Calculated properties

DFT (r2SCAN) run on Os in P63/mmc, hexagonal, vacancy-trapped oxygen, O coordinated by 3 Os (remark: not checked against measurements) finished: binding energy of interstitial oxygen to the vacancy excluding ZPE (positive for attraction) = 3.53 eV, ZPE-corrected binding energy of interstitial oxygen to the vacancy (positive for attraction) = 3.57 eV
PBEsol on rescaled r2SCAN geometries run on Ni2Al3 in P-3m1, O trapped at a vacancy of Ni, O next to 4 Al (remark: not checked against measurements) finished: binding energy of interstitial oxygen to the vacancy excluding ZPE (positive for attraction) = 0.97 eV, zero-point-corrected vacancy binding energy E_bind of interstitial O (ZPE from r2SCAN, positive when binding is favorable) = 0.98 eV